crystal	space group	case	theory	remark	result	measured
LaGa₂Al₄ intermetallic	Cmmm, No. 65	(100) surface, 10.6 Å film	DFT-HSE06	doubtful: it includes the strain energy of another functional's geometry	surface energy σ 0.87 J/m²	-
FeNi2InC	P4/mmm	neutral In-on-Fe antisite, 30-atom cell, from the pure elements	DFT-PBEsol	not the ground state	formation enthalpy 3.77 eV	-
Ni3Si	Pm-3m	-	DFT-r2SCAN	-	near-Fermi-level density of states (DOS, window half-width ≈ 0.4 eV) 0.603 states/eV per atom; G_VRH 117.9 GPa; Hill-averaged Young's modulus 303.4 GPa; elastic modulus C11 348.3 GPa; elastic modulus C12 181.2 GPa; elastic modulus C44 148.5 GPa	Young's modulus 139.3 GPa
MgPd₄Zn₂Ga intermetallic	P4/mmm, No. 123	neutral Ga antisite on the Zn site (Ga(Zn)) (next to 4 Mg and 8 Pd), 32-atom cell	r²SCAN+rVV10	-	near-Fermi-level density of states (DOS, window half-width ≈ 0.4 eV) 0.299 states/eV per atom	-
PtCdAg3	Cm	-	DFT-PBEsol	-	atomic volume 16.7 A^3/atom	-
A15 AuTa₃	Pm3̄n, No. 223	vanadium dopant on an Au site, 1 in 8	rMS-RPBEl	doubtful: it includes the strain energy of another functional's geometry	ΔE_sub -0.54 eV	-
Ba4Mg5Y	-	(110) film, about 12 Å thick (on the ordered crystal's own axes), with La for the outermost Ba	DFT-HSE06	-	electron work function 3.33 eV	-
Mg2SeTe	Cm	Sb substituting for Se (site 2 of 2), 1 in 12	BEEF-vdW	-	total magnetic moment per cell 1 μ_B; maximum local spin moment 0.250 μ_B	-
silver tin antimonide Ag₆SnSb	P4/mmm, No. 123	Cd dopant on a Sn site (Cd(Sn)), 1 in 4	MACE-MPA-0 (machine-learned potential)	-	ΔE_sub -0.11 eV	-
IrCo₆Ni₅ intermetallic	Cmmm, No. 65	-	DFT-HSE06	doubtful: the cells may be in different spin or electronic states, so their differences needn't come from the stated change	near-Fermi-level density of states (DOS, window half-width ≈ 0.4 eV) 0.403 states/eV per atom; spin polarisation near the Fermi level -44.92 %; maximum local spin moment 2.166 μ_B	-
AlIn₂N₂As	Imm2, No. 44	Ge dopant on an In site (Ge(In)), 1 in 10	DFT-PBEsol	-	ΔE_sub 0.73 eV	-
Cr3Si-type V₃Ge	-	Cu dopant on a vanadium site (Cu(V)), 1 in 24	DFT-PBEsol	-	ΔE_sub 0.51 eV	-